Calculated properties

Crystal, Method, Unrelaxed interfacial cleavage energy [J/m2], Vertical separation dz at the interface [Å], Contact work function [eV], Vacuum-level shift ΔE_vac upon sheet adsorption [eV]
monolayer WSe2 on TaS2, r²SCAN+rVV10, 0.374, 3.18, 6.13, -0.729
Pb(110) contact to PdSe2 monolayer, r²SCAN+rVV10, 0.524, 2.60, 3.78, 0.682